Computed values

crystal & symmetry & method & V/N [A^3/atom] \\
\hline
Cs3Se2Cl & P-62m & HSEsol & 44 \\